Computed values

PBEsol + Landauer transport run on Mg at the Σ27 (115)[1-10] symmetric tilt grain boundary in fcc Cu, substituting for Cu, 3.01 solute atoms per nm² (remark: the same calculation in r2SCAN missed its lab check on pure metals' clean boundaries; may depend on the cell's size; may not be converged) finished: change in specific resistance relative to the clean grain boundary = 0.021 fΩ m², RA = 0.142 fΩ m², mean electron reflection probability = 13.9 %, Landauer conductance divided by cross-sectional area = 0.9755 ×10¹⁵ S/m²
r2SCAN+rVV10 run on hydroxylated (101) surface of α-cristobalite SiO2, 4.9 OH nm⁻², all single silanols, reaction O-H* + CoCp(CO)2 → O-Co(CO)2* + CpH (first ligand exchange), 1.63 nm² cell (remark: not checked against measurements) finished: adsorption energy before reaction, E(adsorbed) − E(separated) = -0.78 eV, overall reaction energy, from separated reactants to separated products = 1.43 eV, reaction energy ΔE, separated reactants → separated products, at the most favorable site found = 0.96 eV, reaction energy excluding product desorption (separated reactants to adsorbed products) = 0.35 eV, desorption energy of the volatile product = 1.07 eV
r²SCAN run on Ti-substituted HfO2 (monoclinic, P21/c) with a Ti cation fraction of 6.25%, clamped to the polar phase's (001) plane at 0% biaxial strain, in its own lowest orientation, one quasi-random Hf30Ti2O64 cell (remark: not checked against measurements) finished: energy relative to the polar orthorhombic Pca2_1 film = -55.3 meV per formula unit
r²SCAN run on Ru [P63/mmc], ordered alloy with Mo on 1 of 16 Ru sites, neutral Ru15Mo cell of symmetry P-6m2, in tension along [0001], other stresses relaxed finished: [2-1-10] lateral strain at a longitudinal tensile strain of 11% = -1.9 %, [2-1-10] lateral strain at a longitudinal tensile strain of 11.4% = -2.0 %, [2-1-10] lateral strain at a longitudinal tensile strain of 11.8% = -2.0 %, [2-1-10] lateral strain at a longitudinal tensile strain of 12.5% = -2.2 %
r²SCAN run on a-SiOₓ with x = 1.5 and one extra Ag atom, charge +1, mean over cells' lowest sites (remark: the glass is a bond-switching model) finished: net magnetic moment (spin) = 0.0 Bohr magnetons
r2SCAN+rVV10 run on amorphous Ga2O3, one Ar atom, at one cell's bottleneck, centred 1.81 Å from the nearest atom of the undisturbed glass, closest contact Ar to O 2.50 Å, at the transition state (remark: a learned potential made the glass; bonds of the glass change; what the saddle joins is unconfirmed; a lower path may be missing; the top is approximate, as no saddle converged) finished: Bader charge on Ar = -0.03 e, displacement of the most displaced atom of the amorphous host = 0.95 angstrom, distortion energy of the glass matrix = 3.35 eV, residual E_strain (gas removed) = 0.30 eV
r²SCAN run on amorphous 10:1:1 indium-gallium-zinc oxide, O atom (bonded to 4 In at 2.11 to 2.25 Å), defect-free, quenched sample 7 (remark: such values missed their lab check; a learned potential made the glass) finished: ¹⁷O QCC (C_Q) = 2.73 MHz, quadrupolar asymmetry = 0.73
ωB97X-D3(BJ) run on the gas-phase abstraction SnCl2 + GeH3 → SnCl + GeH3Cl finished: ΔS_rxn at 298 K and 1 bar = -17.3 J/(mol K), zero-point energy difference (products minus reactants) = 9.0 kJ/mol